Measurements on SnCl2 (Pnma) find a density of 3.95 g/cm³ (orthorhombic, 298 K) and a cohesive energy of 3.13 eV per atom (heats of formation). Calculations on cotunnite-type SnCl₂ (#62) with r2SCAN+rVV10 yield a crystal density of 4.01 g/cm^3, a signed distance to the hull of all other phases (positive above) of -232 meV atom⁻¹ and an E_coh per atom of 3.25 eV atom⁻¹.
Calculations on (COS)2(CO2)9 (P-1) with r2SCAN+rVV10 yield a crystal density of 1.73 g/cm^3, a signed distance to the hull of all other phases (positive above) of 34 meV atom⁻¹ and an E_coh per atom of 5.71 eV atom⁻¹.
With r²SCAN, we obtain for BiVO₃ (#161) a crystal density of 8.30 g/cm^3, a signed distance to the hull of all other phases (positive above) of 123 meV atom⁻¹ and an E_coh per atom of 5.04 eV atom⁻¹.
With r²SCAN, we obtain for Mo₃Ga₂ (#127) a crystal density of 9.37 g/cm^3, a signed distance to the hull of all other phases (positive above) of 223 meV atom⁻¹, an E_coh per atom of 4.47 eV atom⁻¹ and a DOS at the Fermi level of 0.66 per eV per atom.
With r²SCAN, we obtain for Zr₅O₄ (#87) a crystal density of 7.23 g/cm^3, a signed distance to the hull of all other phases (positive above) of 235 meV atom⁻¹, an E_coh per atom of 6.79 eV atom⁻¹ and a DOS at the Fermi level of 0.40 per eV per atom.
With r²SCAN, we obtain for Y₂ScN₃ (#164) a crystal density of 5.40 g/cm^3, a signed distance to the hull of all other phases (positive above) of 52 meV atom⁻¹ and an E_coh per atom of 6.42 eV atom⁻¹.
With r2SCAN+rVV10, we obtain for Lu₂VO₄(AsO₄) (#119) a crystal density of 6.66 g/cm^3 and an E_coh per atom of 6.29 eV atom⁻¹.
With r2SCAN+rVV10, we obtain for MgBe2Te2Se (P3m1) a crystal density of 4.40 g/cm^3, a signed distance to the hull of all other phases (positive above) of 40 meV atom⁻¹ and an E_coh per atom of 3.65 eV atom⁻¹.
Calculations on Rb₄InHf₃SbO₁₂ (#156) with GGA-PBEsol yield a crystal density of 7.28 g/cm^3 and a signed distance to the hull of all other phases (positive above) of 9 meV atom⁻¹.
Calculations on Ba₂Cu₄ScO₃ (#139) with r²SCAN yield a crystal density of 6.22 g/cm^3, a signed distance to the hull of all other phases (positive above) of 52 meV atom⁻¹, an E_coh per atom of 5.00 eV atom⁻¹ and a DOS at the Fermi level of 0.16 per eV per atom.
Calculations on chalcopyrite AgAlTe₂ with r2SCAN+rVV10 yield a crystal density of 5.35 g/cm^3, a signed distance to the hull of all other phases (positive above) of -35 meV atom⁻¹ and an E_coh per atom of 3.36 eV atom⁻¹.
With r²SCAN, we obtain for Ti₃WC₄ (#194) a crystal density of 7.69 g/cm^3, a signed distance to the hull of all other phases (positive above) of 14 meV atom⁻¹, an E_coh per atom of 7.35 eV atom⁻¹ and a DOS at the Fermi level of 0.11 per eV per atom.
With r²SCAN, we obtain for Sc2Hf3MoN6 (C2/m) a crystal density of 9.91 g/cm^3, a signed distance to the hull of all other phases (positive above) of 13 meV atom⁻¹, an E_coh per atom of 6.95 eV atom⁻¹ and a DOS at the Fermi level of 0.03 per eV per atom.
Calculations on Ti₂NbBC₂O (#164) with r²SCAN yield a crystal density of 5.44 g/cm^3, a signed distance to the hull of all other phases (positive above) of 73 meV atom⁻¹, an E_coh per atom of 7.09 eV atom⁻¹ and a DOS at the Fermi level of 0.15 per eV per atom.
With r2SCAN+rVV10, we obtain for Rb₃AsSe₃ (#198) a crystal density of 3.74 g/cm^3, a signed distance to the hull of all other phases (positive above) of -54 meV atom⁻¹ and an E_coh per atom of 3.02 eV atom⁻¹.
Calculations on SrMg6Al6Ti2O20 (R-3) with r2SCAN+U yield a crystal density of 3.92 g/cm^3 and a signed distance to the hull of all other phases (positive above) of 94 meV atom⁻¹.